Simulation summary

Calculations on the Ti–Co pair (neutral atoms, isolated) (lowest state found, E(AB) − E(A) − E(B)) with scalar-relativistic CCSD(T) (remark: not checked against measurements) yield an interatomic potential energy U(r) at r = 0.6 Å of 537.1 eV, an interatomic potential energy U(r) at r = 0.7 Å of 284.9 eV, an interatomic potential energy U(r) at r = 0.8 Å of 159.6 eV, an interatomic potential energy U(r) at r = 0.9 Å of 92.45 eV, an interatomic potential energy U(r) at r = 1 Å of 53.33 eV and an interatomic potential energy U(r) at r = 1.1 Å of 29.60 eV.

Calculations on the Co–Kr pair (neutral atoms, isolated) (lowest state found, E(AB) − E(A) − E(B)) with scalar-relativistic Hartree-Fock (remark: not checked against measurements) yield an interatomic potential energy U(r) at r = 0.6 Å of 884.0 eV, an interatomic potential energy U(r) at r = 0.7 Å of 519.6 eV, an interatomic potential energy U(r) at r = 0.8 Å of 305.6 eV, an interatomic potential energy U(r) at r = 0.9 Å of 182.6 eV, an interatomic potential energy U(r) at r = 1 Å of 114.8 eV and an interatomic potential energy U(r) at r = 1.1 Å of 74.79 eV.

Calculations on the Xe–Ba pair (neutral atoms, isolated) (lowest state found, E(AB) − E(A) − E(B)) with scalar-relativistic PBE0 (remark: not checked against measurements) yield an interatomic potential energy U(r) at r = 2.4 Å of 4.311 eV, an interatomic potential energy U(r) at r = 2.6 Å of 2.319 eV, an interatomic potential energy U(r) at r = 2.8 Å of 1.267 eV, an interatomic potential energy U(r) at r = 3 Å of 0.720 eV, an interatomic potential energy U(r) at r = 3.25 Å of 0.387 eV and an interatomic potential energy U(r) at r = 3.5 Å of 0.228 eV.

Calculations on an isolated pair of neutral Ne and Ir atoms (lowest electronic state found, relative to the separate atoms) with scalar-relativistic r2SCAN (remark: not checked against measurements) yield an interatomic potential energy U(r) at r = 0.25 Å of 7368.3 eV, an interatomic potential energy U(r) at r = 0.3 Å of 4713.6 eV, an interatomic potential energy U(r) at r = 0.35 Å of 3146.4 eV, an interatomic potential energy U(r) at r = 0.4 Å of 2187.6 eV, an interatomic potential energy U(r) at r = 0.45 Å of 1565.6 eV and an interatomic potential energy U(r) at r = 0.5 Å of 1138.2 eV.